Relaxed structures from a DFT study of P on Si's site in Si2N2O (Cmc21)

They can include metastable forms and reference structures, such as a clean host or a free molecule. Learned potentials proposed many of the starting structures, and made any amorphous part.

A periodic cell (N64O32PSi63, charge -3), relaxed in HSE06:
160
Lattice="4.4423 8.2515 -9.7118 -4.4423 -8.2515 -9.7118 -13.327 -2.7505 0" pbc="T T T"
N -1.962 -0.671 -18.687
Si -11.761 -3.57 -16.984
Si -10.458 -0.821 -16.997
Si -7.314 -0.82 -17.011
Si -1.587 -0.807 -17.018
O -13.339 -3.884 -16.772
O -8.896 -1.147 -16.736
N -6.396 -2.087 -16.251
N -2.484 -2.068 -16.254
N -1.966 0.696 -16.273
N -11.386 -2.061 -16.24
N -6.911 0.655 -16.235
Si -7.295 -4.681 -14.577
Si -11.759 -1.917 -14.56
Si -6.006 -1.93 -14.581
Si -2.848 -1.92 -14.58
Si -10.447 0.834 -14.582
Si -7.295 0.816 -14.595
Si -1.58 0.835 -14.605
Si -10.454 -4.664 -14.529
O -8.867 -4.348 -14.362
O -0.01 1.162 -14.362
O -4.425 -1.614 -14.349
O -8.876 1.133 -14.336
N -10.814 -6.166 -13.76
N -11.368 -3.406 -13.802
N -6.366 -3.441 -13.826
N -2.448 -3.421 -13.825
N -10.849 -0.657 -13.825
N -6.92 -0.689 -13.813
N -1.92 -0.678 -13.83
N -6.401 2.066 -13.807
N -2.498 2.066 -13.827
Si -7.242 -6.331 -12.153
Si -2.82 -3.559 -12.153
Si -1.499 -0.833 -12.157
Si -2.863 1.907 -12.159
Si -1.587 4.671 -12.157
Si 1.567 4.679 -12.155
Si -11.678 -3.557 -12.082
Si -5.985 -3.604 -12.143
Si -10.492 -0.809 -12.143
Si -7.316 -0.839 -12.149
Si -6.015 1.917 -12.15
Si -10.374 -6.265 -12.045
O -8.903 -1.095 -11.951
O -8.808 -6.684 -11.921
O -13.264 -3.948 -11.929
O -4.39 -3.804 -11.937
O -4.439 1.602 -11.908
O -0.008 4.356 -11.94
N -15.281 -7.582 -11.389
N -11.36 -7.543 -11.391
N -6.732 -4.914 -11.393
N -10.537 -4.668 -11.424
N -6.401 -2.085 -11.399
N -2.421 -2.067 -11.391
N -11.492 -1.98 -11.424
N -10.827 0.713 -11.392
N -6.92 0.669 -11.381
N -1.943 0.662 -11.407
N -6.392 3.421 -11.376
N -2.497 3.418 -11.395
N 1.935 6.184 -11.397
P -9.437 -3.739 -10.249
Si -7.516 -4.625 -9.754
Si -16.217 -10.172 -9.709
Si -14.888 -7.428 -9.719
Si -11.713 -7.417 -9.682
Si -6.048 -7.392 -9.727
Si -11.833 -1.921 -9.695
Si -6.002 -1.948 -9.728
Si -2.832 -1.907 -9.728
Si -10.457 0.825 -9.715
Si -7.3 0.819 -9.713
Si -1.561 0.859 -9.731
Si -6.022 3.581 -9.708
Si -2.881 3.562 -9.723
Si -1.599 6.305 -9.717
Si 1.561 6.336 -9.723
O -0.062 1.406 -9.577
O -13.331 -7.159 -9.506
O -4.461 -7.109 -9.468
O -4.416 -1.59 -9.525
O -8.874 1.143 -9.486
O -4.45 3.921 -9.486
O -0.017 6.623 -9.484
N -11.469 -9.031 -8.988
N -15.3 -8.929 -8.953
N -10.773 -6.333 -8.965
N -7.013 -6.18 -9.004
N -11.725 -3.366 -8.958
N -6.381 -3.442 -8.995
N -2.483 -3.422 -8.97
N -10.854 -0.658 -8.963
N -6.901 -0.676 -8.955
N -1.897 -0.667 -8.965
N -2.575 2.042 -8.976
N -1.926 4.774 -8.973
N 1.964 4.838 -8.962
N -6.393 2.077 -8.944
N -6.944 4.822 -8.949
O -8.932 -4.362 -8.758
Si -10.459 -6.301 -7.382
Si -11.801 -3.592 -7.352
Si -7.379 -6.307 -7.328
Si -6.032 -3.589 -7.332
Si -2.882 -3.57 -7.305
Si -10.47 -0.853 -7.305
Si -7.306 -0.826 -7.287
Si -1.549 -0.828 -7.279
Si -6.028 1.934 -7.265
Si -2.886 1.919 -7.293
Si -1.565 4.666 -7.297
Si 1.588 4.671 -7.292
O -4.45 -3.895 -7.072
O -8.88 -1.115 -7.066
O 0.012 4.359 -7.052
O -4.456 1.623 -7.02
O -8.9 -6.635 -6.926
O -13.362 -3.897 -6.857
N -2.532 -2.057 -6.554
N -15.28 -7.558 -6.541
N -10.906 -4.84 -6.532
N -6.914 -4.829 -6.54
N -11.353 -2.083 -6.513
N -6.393 -2.078 -6.539
N -10.823 0.677 -6.534
N -6.924 0.68 -6.51
N -1.962 0.683 -6.544
N -6.41 3.436 -6.503
N -2.483 3.422 -6.544
Si -10.481 -4.692 -4.906
Si -7.33 -4.684 -4.889
Si -11.736 -1.94 -4.87
Si -6.027 -1.935 -4.867
Si -2.876 -1.923 -4.877
Si -10.435 0.816 -4.868
Si -1.558 0.818 -4.879
Si -7.277 0.843 -4.823
O -8.899 -4.374 -4.642
O -4.45 -1.625 -4.62
O -8.864 1.136 -4.618
O 0.012 1.129 -4.619
N -11.354 -3.434 -4.09
N -6.414 -3.439 -4.113
N -2.486 -3.422 -4.114
N -10.833 -0.679 -4.098
N -6.922 -0.683 -4.1
N -1.949 -0.688 -4.118
N -2.478 2.056 -4.134
Si -11.746 -3.588 -2.437
Si -10.451 -0.832 -2.431
Si -7.294 -0.79 -2.42
Si -1.563 -0.844 -2.445
O -13.317 -3.937 -2.213
O -8.875 -1.138 -2.203
N -11.378 -2.078 -1.667
N -6.397 -2.078 -1.686
N -1.91 0.648 -1.694

A periodic cell (N64O32PSi63, charge -2, net moment 1 μB), relaxed in HSE06:
160
Lattice="4.4423 8.2515 -9.7118 -4.4423 -8.2515 -9.7118 -13.327 -2.7505 0" pbc="T T T"
N -1.948 -0.687 -18.666
Si -11.742 -3.574 -16.976
Si -10.455 -0.816 -16.996
Si -7.317 -0.808 -17
Si -1.569 -0.826 -16.992
O -13.323 -3.9 -16.769
O -8.894 -1.135 -16.722
N -11.402 -2.043 -16.256
N -6.411 -2.078 -16.233
N -2.495 -2.063 -16.233
N -6.896 0.652 -16.195
N -1.948 0.671 -16.231
Si -7.33 -4.669 -14.566
Si -11.777 -1.905 -14.578
Si -6.025 -1.921 -14.566
Si -2.869 -1.917 -14.561
Si -10.446 0.841 -14.573
Si -7.297 0.82 -14.563
Si -1.576 0.83 -14.566
Si -10.479 -4.672 -14.511
O -8.89 -4.329 -14.348
O -4.446 -1.61 -14.329
O -8.876 1.152 -14.318
O -0.019 1.206 -14.345
N -11.437 -3.401 -13.855
N -10.79 -6.219 -13.836
N -6.4 -3.43 -13.805
N -2.493 -3.426 -13.808
N -10.851 -0.653 -13.826
N -6.931 -0.684 -13.786
N -1.942 -0.678 -13.807
N -6.392 2.07 -13.789
N -2.509 2.065 -13.809
Si -7.337 -6.346 -12.137
Si -10.445 -6.245 -12.09
Si -11.698 -3.602 -12.128
Si -6.038 -3.582 -12.134
Si -2.879 -3.575 -12.141
Si -10.492 -0.804 -12.15
Si -7.335 -0.827 -12.129
Si -1.54 -0.833 -12.136
Si -6.019 1.919 -12.127
Si -2.873 1.921 -12.139
Si -1.579 4.686 -12.14
Si 1.569 4.696 -12.148
O -8.872 -6.739 -11.934
O -13.312 -3.879 -11.886
O -4.458 -3.87 -11.901
O -8.913 -1.102 -11.926
O -4.445 1.608 -11.88
O -0.002 4.367 -11.911
N -10.679 -4.724 -11.567
N -15.315 -7.583 -11.386
N -11.382 -7.548 -11.385
N -6.933 -4.839 -11.368
N -6.429 -2.081 -11.37
N -2.492 -2.069 -11.388
N -11.468 -1.994 -11.421
N -10.827 0.721 -11.389
N -6.933 0.674 -11.364
N -1.957 0.677 -11.386
N -6.397 3.423 -11.365
N -2.487 3.427 -11.385
N 1.934 6.203 -11.386
Si -16.17 -10.186 -9.704
Si -14.902 -7.424 -9.721
Si -11.732 -7.375 -9.687
Si -5.986 -7.447 -9.712
Si -7.24 -4.732 -9.683
Si -11.783 -1.875 -9.741
Si -6.024 -1.926 -9.708
Si -2.881 -1.925 -9.722
Si -7.311 0.828 -9.694
Si -1.593 0.816 -9.716
Si -10.465 0.867 -9.715
Si -6.009 3.57 -9.697
Si -2.862 3.574 -9.713
Si -1.608 6.336 -9.708
Si 1.546 6.349 -9.713
O -13.354 -7.128 -9.516
O -4.417 -7.141 -9.476
O -4.453 -1.584 -9.499
O -8.885 1.159 -9.467
O -4.435 3.89 -9.477
O -0.024 6.654 -9.473
O -0.027 1.106 -9.435
O -8.81 -4.567 -9.281
P -9.51 -3.122 -9.311
N -11.461 -8.987 -8.971
N -15.282 -8.928 -8.953
N -6.342 -3.446 -8.955
N -2.517 -3.432 -8.964
N -1.979 -0.68 -8.959
N -2.5 2.065 -8.957
N -1.935 4.803 -8.96
N 1.941 4.853 -8.953
N -10.875 -6.258 -8.905
N -6.859 -6.211 -8.925
N -11.19 -3.287 -8.934
N -6.941 -0.683 -8.944
N -10.897 -0.605 -8.949
N -6.384 2.067 -8.937
N -6.915 4.816 -8.941
Si -10.467 -6.335 -7.355
Si -7.326 -6.338 -7.272
Si -11.678 -3.589 -7.317
Si -6.007 -3.574 -7.271
Si -2.855 -3.561 -7.286
Si -10.486 -0.807 -7.282
Si -7.327 -0.813 -7.273
Si -1.533 -0.821 -7.307
Si -6.008 1.934 -7.256
Si -2.861 1.92 -7.281
Si -1.584 4.679 -7.283
Si 1.562 4.688 -7.282
O -13.278 -3.873 -7.17
O -8.876 -6.637 -6.989
O -4.429 -3.852 -7.012
O -8.904 -1.046 -7.003
O -4.431 1.599 -7.042
O -0.008 4.371 -7.044
N -15.268 -7.553 -6.533
N -10.82 -4.826 -6.51
N -6.914 -4.827 -6.52
N -11.365 -2.069 -6.508
N -6.42 -2.073 -6.525
N -2.448 -2.059 -6.531
N -10.864 0.695 -6.516
N -6.923 0.68 -6.526
N -1.923 0.681 -6.532
N -6.382 3.44 -6.509
N -2.488 3.425 -6.525
Si -10.452 -4.685 -4.859
Si -7.313 -4.676 -4.856
Si -6.027 -1.92 -4.854
Si -2.863 -1.909 -4.868
Si -10.452 0.831 -4.853
Si -1.566 0.84 -4.854
Si -11.742 -1.93 -4.849
Si -7.292 0.831 -4.846
O -4.443 -1.606 -4.656
O -8.879 -4.354 -4.597
O -8.881 1.143 -4.633
O 0.008 1.136 -4.604
N -11.365 -3.434 -4.087
N -6.384 -3.436 -4.103
N -2.485 -3.409 -4.105
N -10.837 -0.675 -4.094
N -6.947 -0.691 -4.1
N -1.95 -0.668 -4.1
N -2.485 2.08 -4.099
Si -11.747 -3.584 -2.422
Si -10.452 -0.826 -2.426
Si -7.305 -0.784 -2.412
Si -1.569 -0.819 -2.429
O -13.324 -3.907 -2.194
O -8.884 -1.139 -2.196
N -11.363 -2.081 -1.666
N -6.402 -2.069 -1.675
N -1.92 0.686 -1.672
